Ti2TaAg (space group P4/mmm) by r²SCAN -> titanium 3d density of states at the Fermi energy per eV per titanium atom 0.89, tantalum 5d density of states at the Fermi energy per eV per tantalum atom 0.32, silver 4d density of states at the Fermi energy per eV per silver atom 0.048
Mg2Au4ZnIn (space group R-3m) by r²SCAN -> gold 5d density of states at the Fermi energy per eV per gold atom 0.058, zinc 3d density of states at the Fermi energy per eV per zinc atom 0.006, indium 5s density of states at the Fermi energy per eV per indium atom 0.11, indium 5p density of states at the Fermi energy per eV per indium atom 0.44
Mg3MnAu4 (space group P4/mmm) by r²SCAN -> manganese 3d density of states at the Fermi energy per eV per manganese atom 0.36, gold 5d density of states at the Fermi energy per eV per gold atom 0.052
Zn6Ga8Sn (space group R-3) by r²SCAN -> zinc 3d density of states at the Fermi energy per eV per zinc atom 0.008, gallium 4s density of states at the Fermi energy per eV per gallium atom 0.094, gallium 4p density of states at the Fermi energy per eV per gallium atom 0.27, tin 5s density of states at the Fermi energy per eV per tin atom 0.062, tin 5p density of states at the Fermi energy per eV per tin atom 0.49
Mg3Rh5B2 (space group P4/mbm) by r²SCAN -> rhodium 4d density of states at the Fermi energy per eV per rhodium atom 0.37, boron 2p density of states at the Fermi energy per eV per boron atom 0.15
YHfZn4 (space group Pmmm) by r²SCAN -> yttrium 4d density of states at the Fermi energy per eV per yttrium atom 1.15, hafnium 5d density of states at the Fermi energy per eV per hafnium atom 1.62, zinc 3d density of states at the Fermi energy per eV per zinc atom 0.020
Mo2CuGa5 (space group Cmmm) by r²SCAN -> molybdenum 4d density of states at the Fermi energy per eV per molybdenum atom 0.27, copper 3d density of states at the Fermi energy per eV per copper atom 0.049, gallium 4s density of states at the Fermi energy per eV per gallium atom 0.003, gallium 4p density of states at the Fermi energy per eV per gallium atom 0.023
Cu6CoF12 (space group P-1) by r2SCAN+U -> copper 3d density of states at the Fermi energy per eV per copper atom 0.96, cobalt 3d density of states at the Fermi energy per eV per cobalt atom 0.015, fluorine 2p density of states at the Fermi energy per eV per fluorine atom 0.078